First-principles data

| compound | system | theory | remark | result |
|---|---|---|---|---|
| aqueous acid attack by H₃O⁺ on cluster-modeled ScN (Sc(OH)F(H₂O)-NHSc(OH)₂(H₂O)) with hydrolytic Sc-N bond rupture | extra explicit H2O: 3, etchant: 1 mol/L, reaction type: hydrolysis | ωB97M-V/SMD//B3LYP-D4 | this method missed its lab check; the change with temperature is unreliable; the metal has fewer neighbors than in many solids, so may react far more easily than its film; the metal may hold too few waters; ωB97M-V's barriers on metals are below measured ones; forms with a further bridge, which can be much lower, were left out | Gibbs energy barrier at 80 °C (largest rise from the reactants or any minimum reached first) 58.9 kJ/mol; log10 of the Eyring rate per bond in s⁻¹ (80 °C, 1 mol/L of etchant) 4.1; Gibbs energy barrier at 160 °C (largest rise from the reactants or any minimum reached first) 61.0 kJ/mol; log10 of the Eyring rate per bond in s⁻¹ (160 °C, 1 mol/L of etchant) 5.6 |
| the aqueous cleavage of the Si-N bond of Si(CH3)3-NHSiH3 (a cluster model of SiCN) by water (helped by NH3) | 3 further explicit waters, etchant at 1 mol/L, associative path | ωB97M-V/SMD//B3LYP-D4 | this method missed its lab check; the change with temperature is unreliable; ωB97M-V's Si-N barriers are far below those from measured etch rates | Gibbs energy barrier at 80 °C (largest rise from the reactants or any minimum reached first) 128.1 kJ/mol; log10 of the Eyring rate per bond in s⁻¹ (80 °C, 1 mol/L of etchant) -6.1 |
| breaking of the Si-O bond in a cluster model of SiO₂, Si(OSiH₃)₂(OCH₃)-OSiH₃, on reaction with H₃PO₄ in the aqueous phase | with 3 extra explicit water molecules and 1 M etchant, via an associative route | ωB97M-V/SMD//B3LYP-D4 | this method missed its lab check; the change with temperature is unreliable; a lower path may exist | Gibbs energy barrier at 80 °C (largest rise from the reactants or any minimum reached first) 83.8 kJ/mol; log10 of the Eyring rate per bond in s⁻¹ (80 °C, 1 mol/L of etchant) 0.5; Gibbs energy barrier at 160 °C (largest rise from the reactants or any minimum reached first) 101.0 kJ/mol; log10 of the Eyring rate per bond in s⁻¹ (160 °C, 1 mol/L of etchant) 0.8 |
| Si(SiH₃)F₂-H + F⁻ + NH₄⁺ (aq), Si-H bond cleavage (Si cluster) | associative reaction path, 1 M etchant as a preformed complex, 3 added explicit waters | ωB97M-V/SMD//B3LYP-D4 | this method missed its lab check; the change with temperature is unreliable | Gibbs energy barrier at 80 °C (largest rise from the reactants or any minimum reached first, even off the path) 92.1 kJ/mol; log10 of the Eyring rate per bond in s⁻¹ (80 °C, 1 mol/L of preassociated etchant) -0.8 |
| water-induced Si–Cl bond scission in the Si(SiH₃)₃–Cl cluster model of post-halogen-etch Si in aqueous media | neat H₂O, direct path not via an adduct, 6 added explicit H₂O | ωB97M-V/SMD//B3LYP-D4 | this method missed its lab check; the change with temperature is unreliable | Gibbs energy barrier at 80 °C (largest rise from the reactants or any minimum reached first) 41.0 kJ/mol; log10 of the Eyring rate per bond in s⁻¹ (80 °C, in pure water) 6.8; Gibbs energy barrier at 160 °C (largest rise from the reactants or any minimum reached first) 54.7 kJ/mol; log10 of the Eyring rate per bond in s⁻¹ (160 °C, in pure water) 6.4 |
| reaction of H₃PO₄ with SiF-O in water that breaks its Si-O bond at a corner of the prism Si₆O₉, on the edge between the two triangles, with H at the other corners (cluster model of SiO₂) | with 3 extra explicit water molecules and 1 M etchant, via an associative route | ωB97M-V/SMD//B3LYP-D4 | this method missed its lab check; the change with temperature is unreliable; the vibrations don't confirm a saddle | Gibbs energy barrier at 80 °C (largest rise from the reactants or any minimum reached first) 79.3 kJ/mol; log10 of the Eyring rate per bond in s⁻¹ (80 °C, 1 mol/L of etchant) 1.1; Gibbs energy barrier at 160 °C (largest rise from the reactants or any minimum reached first) 97.2 kJ/mol; log10 of the Eyring rate per bond in s⁻¹ (160 °C, 1 mol/L of etchant) 1.2 |
| the aqueous cleavage of the Si-N bond of SiF3-NHSiF3 (a cluster model of silicon nitride) by H3PO4 | 3 further explicit waters, etchant at 1 mol/L, associative path | ωB97M-V/SMD//B3LYP-D4 | this method missed its lab check; the change with temperature is unreliable; ωB97M-V's Si-N barriers are far below those from measured etch rates | Gibbs energy barrier at 80 °C (largest rise from the reactants or any minimum reached first) 44.7 kJ/mol; log10 of the Eyring rate per bond in s⁻¹ (80 °C, 1 mol/L of etchant) 6.3; Gibbs energy barrier at 160 °C (largest rise from the reactants or any minimum reached first) 55.5 kJ/mol; log10 of the Eyring rate per bond in s⁻¹ (160 °C, 1 mol/L of etchant) 6.3 |
| aqueous acid attack by H₃O⁺ on cluster-modeled WO₃ (WO₂(OH)-OWO₂OH) with hydrolytic W-O bond rupture | extra explicit H2O: 6, etchant: 1 mol/L, reaction type: hydrolysis | ωB97M-V/SMD//B3LYP-D4 | this method missed its lab check; the change with temperature is unreliable; the metal has fewer neighbors than in many solids, so may react far more easily than its film; the metal may hold too few waters; ωB97M-V's barriers on metals are below measured ones; forms with a further bridge, which can be much lower, were left out | Gibbs energy barrier at 80 °C (largest rise from the reactants or any minimum reached first) 49.3 kJ/mol; log10 of the Eyring rate per bond in s⁻¹ (80 °C, 1 mol/L of etchant) 5.6; Gibbs energy barrier at 160 °C (largest rise from the reactants or any minimum reached first) 49.9 kJ/mol; log10 of the Eyring rate per bond in s⁻¹ (160 °C, 1 mol/L of etchant) 6.9 |
| the aqueous cleavage of the Ge-Ge bond of Ge(OGeH3)(GeH3)2-GeH3 (a cluster model of germanium under its native oxide) by water | 3 further explicit waters, in pure water, associative path | ωB97M-V/SMD//B3LYP-D4 | this method missed its lab check; the change with temperature is unreliable; ωB97M-V's barriers for Ge and SiGe are far above those from measured etch rates | Gibbs energy barrier at 80 °C (largest rise from the reactants or any minimum reached first) 152.5 kJ/mol; log10 of the Eyring rate per bond in s⁻¹ (80 °C, in pure water) -9.7; Gibbs energy barrier at 160 °C (largest rise from the reactants or any minimum reached first) 167.4 kJ/mol; log10 of the Eyring rate per bond in s⁻¹ (160 °C, in pure water) -7.2 |
| breaking of the silicon-silicon bond in Si(SiH₃)(OH)₂-SiH₃ (a molecular model of silicon) by the OH⁻ ion in water | with 2 extra explicit water molecules and 1 M etchant, via an associative route | ωB97M-V/SMD//B3LYP-D4 | this method missed its lab check; the change with temperature is unreliable | Gibbs energy barrier at 80 °C (largest rise from the reactants or any minimum reached first) 45.2 kJ/mol; log10 of the Eyring rate per bond in s⁻¹ (80 °C, 1 mol/L of etchant) 6.2 |
| aqueous oxidation of the Si-Si bond of SiF3-SiH2CH3 (a cluster model of carbon-doped silicon) by H2O2 | microsolvated by 3 additional H2O, c(etchant) = 1 mol/L, oxidation in multiple steps | ωB97M-V/SMD//B3LYP-D4 | this method missed its lab check; the change with temperature is unreliable | Gibbs energy barrier at 80 °C (largest rise from the reactants or any minimum reached first) 82.5 kJ/mol; log10 of the Eyring rate per bond in s⁻¹ (80 °C, 1 mol/L of etchant) 0.7 |
| aqueous H₂O₂/F⁻ oxidation of the edge SiH(OH)-Si bond on an H-terminated Si10 cage representing Si(100) | 3 extra waters included explicitly, relative to the preassociated etchant at 1 M, multistep oxidation path | ωB97M-V/SMD//B3LYP-D4 | this method missed its lab check; the change with temperature is unreliable | Gibbs energy barrier at 80 °C (largest rise from the reactants or any minimum reached first) 70.0 kJ/mol; log10 of the Eyring rate per bond in s⁻¹ (80 °C, 1 mol/L of preassociated etchant) 2.5 |
| aqueous HF-assisted H₂O₂ oxidation of the Si-H bond of SiH₂(GeH₃)-H, a cluster model for SiGe | 3 extra waters included explicitly, relative to the preassociated etchant at 1 M, multistep oxidation path | ωB97M-V/SMD//B3LYP-D4 | this method missed its lab check; the change with temperature is unreliable | Gibbs energy barrier at 80 °C (largest rise from the reactants or any minimum reached first) 150.0 kJ/mol; log10 of the Eyring rate per bond in s⁻¹ (80 °C, 1 mol/L of preassociated etchant) -9.3 |
| the aqueous cleavage of the Si-Ge bond of Si(GeH3)(OH)2-GeH3 (a cluster model of SiGe) by OH⁻ | no further explicit waters, etchant at 1 mol/L, associative path | ωB97M-V/SMD//B3LYP-D4 | this method missed its lab check; the change with temperature is unreliable; with so few waters the barrier may be far off; ωB97M-V's barriers for Ge and SiGe are far above those from measured etch rates | Gibbs energy barrier at 80 °C (largest rise from the reactants or any minimum reached first) 55.8 kJ/mol; log10 of the Eyring rate per bond in s⁻¹ (80 °C, 1 mol/L of etchant) 4.6 |
| Ge–Ge bond rupture on OH⁻ attack in aqueous medium (germanium represented by the cluster Ge(GeH₃)(OH)₂–GeH₃) | with 6 extra explicit water molecules and 1 M etchant, via an associative route | ωB97M-V/SMD//B3LYP-D4 | this method missed its lab check; the change with temperature is unreliable; ωB97M-V's barriers for Ge and SiGe are far above those from measured etch rates | Gibbs energy barrier at 80 °C (largest rise from the reactants or any minimum reached first) 76.6 kJ/mol; log10 of the Eyring rate per bond in s⁻¹ (80 °C, 1 mol/L of etchant) 1.5 |
| aqueous oxidation of the Si-Sb bond of SiH2(OH)-SbH2 (a cluster model of antimony-doped silicon) by H2SO5 | 3 additional explicit water molecules, 1 M preassociated etchant, single-step oxidation | ωB97M-V/SMD//B3LYP-D4 | this method missed its lab check; the change with temperature is unreliable; a lower path may exist | Gibbs energy barrier at 80 °C (largest rise from the reactants or any minimum reached first) 77.1 kJ/mol; log10 of the Eyring rate per bond in s⁻¹ (80 °C, 1 mol/L of preassociated etchant) 1.5; Gibbs energy barrier at 130 °C (largest rise from the reactants or any minimum reached first) 85.8 kJ/mol; log10 of the Eyring rate per bond in s⁻¹ (130 °C, 1 mol/L of preassociated etchant) 1.8 |
| the aqueous cleavage of the Sn-O bond of Sn(CH3)(OH)2-OSn(OH)2CH3 (a cluster model of a tin-oxo resist) by NH3 | 3 further explicit waters, etchant at 1 mol/L, a path on which the metal first binds the new group | ωB97M-V/SMD//B3LYP-D4 | this method missed its lab check; the change with temperature is unreliable; the metal has fewer neighbors than in many solids, so may react far more easily than its film; the metal may hold too few waters; ωB97M-V's barriers on metals are below measured ones; forms with a further bridge, which can be much lower, were left out | Gibbs energy barrier at 80 °C (largest rise from the reactants or any minimum reached first) 24.9 kJ/mol; log10 of the Eyring rate per bond in s⁻¹ (80 °C, 1 mol/L of etchant) 9.2 |
| aqueous oxidation of the Ge-Si bond of Ge(OH)-Si at a corner of a ten-atom cage cut from silicon and capped with H, as on a (111) face, with Si elsewhere (a cluster model of SiGe) by HO2⁻ | microsolvated by 3 additional H2O, c(etchant) = 1 mol/L, oxidation in multiple steps | ωB97M-V/SMD//B3LYP-D4 | this method missed its lab check; the change with temperature is unreliable; ωB97M-V's barriers for Ge and SiGe are far above those from measured etch rates | Gibbs energy barrier at 80 °C (largest rise from the reactants or any minimum reached first) 40.3 kJ/mol; log10 of the Eyring rate per bond in s⁻¹ (80 °C, 1 mol/L of etchant) 6.9 |
| Si nitride Si-N scission by H₃PO₄ (SiF₃-N(SiH₃)₂ cluster, aqueous phase) | with 4 extra explicit water molecules and 1 M etchant, via an associative route | ωB97M-V/SMD//B3LYP-D4 | this method missed its lab check; the change with temperature is unreliable; ωB97M-V's Si-N barriers are far below those from measured etch rates | Gibbs energy barrier at 80 °C (largest rise from the reactants or any minimum reached first) 47.2 kJ/mol; log10 of the Eyring rate per bond in s⁻¹ (80 °C, 1 mol/L of etchant) 5.9; Gibbs energy barrier at 160 °C (largest rise from the reactants or any minimum reached first) 64.4 kJ/mol; log10 of the Eyring rate per bond in s⁻¹ (160 °C, 1 mol/L of etchant) 5.2 |
| H₃PO₄-induced Si–C bond scission in Si(OH)₂F–CH₃ (low-k OSG cluster model) in water | with 3 extra explicit water molecules and 1 M etchant, via an associative route | ωB97M-V/SMD//B3LYP-D4 | this method missed its lab check; the change with temperature is unreliable | Gibbs energy barrier at 80 °C (largest rise from the reactants or any minimum reached first) 182.7 kJ/mol; log10 of the Eyring rate per bond in s⁻¹ (80 °C, 1 mol/L of etchant) -14.2; Gibbs energy barrier at 160 °C (largest rise from the reactants or any minimum reached first) 200.9 kJ/mol; log10 of the Eyring rate per bond in s⁻¹ (160 °C, 1 mol/L of etchant) -11.3 |